With r²SCAN, we obtain for monoclinic aluminum sulfide (Al2S3) (C2/m) a calculated E_gap of 2.05 eV. Experiment gives Al2S3 (α, P61) a band gap of 4.1 eV (300 K).

With LDA (VWN), we obtain for tetragonal Ca1 Nb2 Pt2 (I4/mmm) a mean density of states in a window of roughly ±0.2 eV centred on EF of 1.047 states/eV per atom.